First-principles data

With r²SCAN, we obtain for UOSe (space group P4/nmm) a main component V_zz of the EFG tensor at O of 0.39 ×10²¹ V/m², a quadrupole asymmetry parameter for oxygen of 0.00, a modulus of the oxygen nuclear quadrupole coupling e²Qq/h of 0.242 MHz, a highest nuclear quadrupole resonance frequency of oxygen of 0.073 MHz, a main component V_zz of the EFG tensor at Se of -5.90 ×10²¹ V/m² and a quadrupole asymmetry parameter for selenium of 0.00.
Calculations on Cs2NaRhH6 (space group P-3m1) with r²SCAN yield a m_h (∥ ab) of 20 m_e.
With r²SCAN, we obtain for Al2BaIr (space group Cmcm) a volume per atom of 24.0 Å³/atom.
Calculations on CsF6GeNa (space group Pbcm) with r²SCAN yield a number of electrons in occupied 5p states per Cs atom of 6.0, a barycentre of the filled part of the Cs 5p band referenced to the valence band edge E_v of -4.01 eV, a number of electrons in occupied 4s states per Ge atom of 0.5, a barycentre of the filled part of the Ge 4s band referenced to the valence band edge E_v of -6.31 eV, a number of electrons in occupied 4p states per Ge atom of 0.7 and a barycentre of the filled part of the Ge 4p band referenced to the valence band edge E_v of -3.50 eV.
With r²SCAN, we obtain for F2O2TlV (space group P2_1/m) a theoretical lowest direct bandgap including spin-orbit interaction of 2.41 eV.
With r²SCAN, we obtain for MoRh6Ti (space group P4/mmm) a titanium 3d density of states at the Fermi energy per eV per titanium atom of 0.29, a molybdenum 4d density of states at the Fermi energy per eV per molybdenum atom of 0.35 and a rhodium 4d density of states at the Fermi energy per eV per rhodium atom of 0.48.
Calculations on Sm(NO3)3·6H2O (space group P-1) with r²SCAN+rVV10 yield an average volume of nitrogen atoms by Bader partitioning of 5.7 Å3, an average volume of hydrogen atoms by Bader partitioning of 1.8 Å3, an average volume of samarium atoms by Bader partitioning of 14.4 Å3 and an average volume of oxygen atoms by Bader partitioning of 15.8 Å3.
With r²SCAN, we obtain for Ga12PdY4 (space group Im-3m) an average volume of yttrium atoms by Bader partitioning of 15.6 Å3, an average volume of palladium atoms by Bader partitioning of 20.9 Å3 and an average volume of gallium atoms by Bader partitioning of 19.4 Å3.